Rb2Se2 (space group P-62m)
functional: r²SCAN+rVV10
shear elastic modulus: 8 GPa
Young's modulus: 20 GPa

barium gold antimonide (Ba6Au3Sb) (space group Amm2)
functional: r²SCAN
shear elastic modulus: 9 GPa
Young's modulus: 24 GPa

Ti2NbSi (space group P42/n)
functional: r²SCAN
shear elastic modulus: 86 GPa
Young's modulus: 219 GPa

ZrFeP (space group Pnma)
functional: r²SCAN+rVV10
shear elastic modulus: 105 GPa
Young's modulus: 259 GPa

Sc5TlGa2 (space group I4/mcm)
functional: r²SCAN+rVV10
shear elastic modulus: 52 GPa
Young's modulus: 128 GPa

Ti2TlC (space group P63/mmc)
functional: r²SCAN
shear elastic modulus: 97 GPa
Young's modulus: 234 GPa

intermetallic CoNi2 (space group Immm)
functional: r²SCAN
shear elastic modulus: 102 GPa
Young's modulus: 266 GPa

Sr2MnSi2O7 melilite
functional: r²SCAN
shear elastic modulus: 38 GPa
Young's modulus: 101 GPa

sodium zinc arsenide (NaZn4As3) (space group R-3m)
functional: r²SCAN
shear elastic modulus: 30 GPa
Young's modulus: 74 GPa

lanthanum zinc oxide (La4Zn2O) (space group Fd-3m)
functional: r²SCAN+rVV10
shear elastic modulus: 24 GPa
Young's modulus: 63 GPa

scheelite-type SrZnF4
functional: r²SCAN+rVV10
shear elastic modulus: 17 GPa
Young's modulus: 47 GPa

hafnium niobium oxide (HfNbO4) (space group I4_1md)
functional: r²SCAN
shear elastic modulus: 86 GPa
Young's modulus: 229 GPa

tetragonal indium(II) telluride (space group I4/mcm)
functional: r²SCAN+rVV10
shear elastic modulus: 15 GPa
Young's modulus: 38 GPa

Li2CdSnSe4 (space group I-42m)
functional: r²SCAN+rVV10
shear elastic modulus: 14 GPa
Young's modulus: 38 GPa

lanthanum iridium germanide (LaIr2Ge2) (space group P4/nmm)
functional: r²SCAN+rVV10
shear elastic modulus: 60 GPa
Young's modulus: 161 GPa

intermetallic Ta4Ni3 (space group P6/mmm)
functional: PBEsol
shear elastic modulus: 126 GPa
Young's modulus: 319 GPa

AgInSiS4 (space group I-4)
functional: r²SCAN
shear elastic modulus: 15 GPa
Young's modulus: 39 GPa

manganese(II) selenite (space group P2_1/c)
functional: r²SCAN+U
shear elastic modulus: 25 GPa
Young's modulus: 67 GPa

Sn11ReO24 (space group Pmmm)
functional: r²SCAN
shear elastic modulus: 98 GPa
Young's modulus: 254 GPa

LuBiS3 (space group R3c)
functional: r²SCAN
shear elastic modulus: 24 GPa
Young's modulus: 65 GPa

Zr8C4N3 (space group R-3m)
functional: r²SCAN
shear elastic modulus: 153 GPa
Young's modulus: 372 GPa

Cd15TaO8Te8 (space group P1)
functional: r²SCAN
shear elastic modulus: 13 GPa
Young's modulus: 35 GPa

K3In2Te4 (space group Pnnm)
functional: r²SCAN+rVV10
shear elastic modulus: 11 GPa
Young's modulus: 27 GPa

Sc2S (space group P4/nmm)
functional: r²SCAN+rVV10
shear elastic modulus: 52 GPa
Young's modulus: 129 GPa

iron titanium oxide (Fe6Ti4O15) (space group P-1)
functional: r²SCAN+U
shear elastic modulus: 71 GPa
Young's modulus: 189 GPa

Cu2HgSiTe2Se2 (space group C2)
functional: r²SCAN+rVV10
shear elastic modulus: 24 GPa
Young's modulus: 64 GPa

Sc2HfN3 (space group I4/mmm)
functional: r²SCAN
shear elastic modulus: 184 GPa
Young's modulus: 440 GPa

VFeH (space group Pmma)
functional: r²SCAN
shear elastic modulus: 95 GPa
Young's modulus: 238 GPa

scandium nickel telluride (Sc4NiTe) (space group P2_1/m)
functional: r²SCAN
shear elastic modulus: 38 GPa
Young's modulus: 99 GPa

cobalt nickel silicide (CoNi7Si8) (space group P-1)
functional: r²SCAN
shear elastic modulus: 93 GPa
Young's modulus: 238 GPa

hafnium titanium nitride (HfTi5N5) (space group C2/m)
functional: LDA
shear elastic modulus: 155 GPa
Young's modulus: 389 GPa

lutetium yttrium molybdenum oxide (LuY15Mo16O48) (space group Cm)
functional: r²SCAN+U
shear elastic modulus: 71 GPa
Young's modulus: 189 GPa